Calculated properties

Crystal; Case; Method; Density of states within about 0.2 eV of the Fermi level [states/eV per atom]; Mean Fermi velocity [10⁵ m/s]
bcc Ni; P = 2.5 GPa; WC; 1.779; 2.998